Task: estimate the r2SCAN result for SrIrGa3 in I4mm.
Answer: resistivity from phonons at 300 K (in the basal plane) 22.45 μΩ cm, resistivity from phonons at 300 K (along c) 37.47 μΩ cm, electron-phonon coupling constant λ 0.637 and electrons' mean free path at 300 K 5.554 nm

Task: estimate the r2SCAN result for BaSi<sub>2</sub> in P6<sub>3</sub>/mmc, #194.
Answer: resistivity from phonons at 300 K (in the basal plane) 28.43 μΩ cm, resistivity from phonons at 300 K (along c) 34.38 μΩ cm, electron-phonon coupling constant λ 0.331 and electrons' mean free path at 300 K 9.468 nm

Task: estimate the PBEsol result for Hf<sub>2</sub>Te in I4/mmm, #139 (on the lattice of Ti2Te).
Answer: resistivity from phonons at 300 K (in the basal plane) 19.20 μΩ cm, resistivity from phonons at 300 K (along c) 13.87 μΩ cm, electron-phonon coupling constant λ 0.488 and electrons' mean free path at 300 K 6.161 nm

Task: estimate the r2SCAN result for Ti<sub>3</sub>MoSi<sub>2</sub> in P-3m1, #164 (on the lattice of Ti3MoAl2).
Answer: resistivity from phonons at 300 K (in the basal plane) 99.52 μΩ cm, resistivity from phonons at 300 K (along c) 60.06 μΩ cm, electron-phonon coupling constant λ 0.735 and electrons' mean free path at 300 K 1.916 nm

Q: What does r2SCAN give for Ta<sub>2</sub>W<sub>2</sub>Ti in I4mm, #107?
A: The resistivity from phonons at 300 K (in the basal plane) is 26.16 μΩ cm, the resistivity from phonons at 300 K (along c) is 54.67 μΩ cm, the electron-phonon coupling constant λ is 1.108 and the electrons' mean free path at 300 K is 2.457 nm.

Q: What does r2SCAN give for Ga<sub>2</sub>NAs in R3m, #160 (at 6 GPa)?
A: The resistivity from phonons at 300 K (in the basal plane) is 36.94 μΩ cm, the resistivity from phonons at 300 K (along c) is 70.75 μΩ cm, the electron-phonon coupling constant λ is 0.231 and the electrons' mean free path at 300 K is 15.09 nm.

Task: estimate the r2SCAN result for Ti<sub>3</sub>MoGe<sub>2</sub> in P4/mmm, #123.
Answer: resistivity from phonons at 300 K (in the basal plane) 78.98 μΩ cm, resistivity from phonons at 300 K (along c) 42.56 μΩ cm, electron-phonon coupling constant λ 0.627 and electrons' mean free path at 300 K 2.847 nm

Task: estimate the r2SCAN result for Ca<sub>2</sub>Pt<sub>3</sub>Cu in R-3m, #166.
Answer: resistivity from phonons at 300 K (in the basal plane) 19.08 μΩ cm, resistivity from phonons at 300 K (along c) 18.61 μΩ cm, electron-phonon coupling constant λ 0.301 and electrons' mean free path at 300 K 8.457 nm

Q: What does PBEsol give for Zn<sub>2</sub>Ga in P-3m1, #164?
A: The resistivity from phonons at 300 K (in the basal plane) is 6.400 μΩ cm, the resistivity from phonons at 300 K (along c) is 9.881 μΩ cm, the electron-phonon coupling constant λ is 0.675 and the electrons' mean free path at 300 K is 9.877 nm.

Task: estimate the r2SCAN result for LaAgIn<sub>5</sub> in P4/mmm, #123.
Answer: resistivity from phonons at 300 K (in the basal plane) 19.91 μΩ cm, resistivity from phonons at 300 K (along c) 30.19 μΩ cm, electron-phonon coupling constant λ 0.570 and electrons' mean free path at 300 K 6.838 nm

Task: estimate the PBEsol result for ordered In<sub>0.5</sub>Ga<sub>0.5</sub>Te in P4/mmm, #123 (at 3 GPa).
Answer: resistivity from phonons at 300 K (in the basal plane) 18.69 μΩ cm, resistivity from phonons at 300 K (along c) 16.68 μΩ cm, electron-phonon coupling constant λ 0.647 and electrons' mean free path at 300 K 8.205 nm

Q: What does r2SCAN give for PdGaO<sub>2</sub> in R-3m, #166?
A: The resistivity from phonons at 300 K (in the basal plane) is 3.820 μΩ cm, the resistivity from phonons at 300 K (along c) is 78.22 μΩ cm, the electron-phonon coupling constant λ is 0.079 and the electrons' mean free path at 300 K is 45.56 nm.